Computed values

According to transition-state theory on RPBE//r2SCAN+rVV10, the reaction O-SiH(NMe2)2* + H2O2 → O-Si(NMe2)2(OH)* + H2O (oxidant's insertion; following O-H* + SiH(NMe2)3 → O-SiH(NMe2)2* + HNMe2; the grafted Si is bonded to one O of the surface) on silanol-terminated SiO2(101) in the α-cristobalite structure, α_OH = 4.9 OH/nm² (single silanols only) (A = 1.63 nm² per surface cell) (remark: not checked against measurements) has a log10 of the reaction rate per free site in s⁻¹ from the gas at 1 Torr and 100 °C of -5.1, a log10 of the reaction rate per free site in s⁻¹ from the gas at 1 Torr and 200 °C of -3.7, a log10 of the reaction rate per free site in s⁻¹ from the gas at 1 Torr and 300 °C of -2.7 and a log10 of the reaction rate per free site in s⁻¹ from the gas at 1 Torr and 400 °C of -2.0.
At the transition-state theory on RPBE//r2SCAN+rVV10 level, the etch step (*Si)GeI3 + H(g) → *Si• + GeHI3(g) (H• breaking the last Ge-Si back bond, from the Ge side) on (111) surface of silicon with one H atop every top-layer Si atom (surface area of 1.15 nm² per cell) (remark: r2SCAN+rVV10 missed its lab check on barriers; semilocal DFT tends to lower or remove radicals' barriers) shows a log10 of the reaction rate per free site (s⁻¹) from the gas at 1 Torr and 25 °C of 0.3, a log10 of the reaction rate per free site (s⁻¹) from the gas at 1 Torr and 250 °C of 2.5 and a log10 of the reaction rate per free site (s⁻¹) from the gas at 1 Torr and 600 °C of 3.6.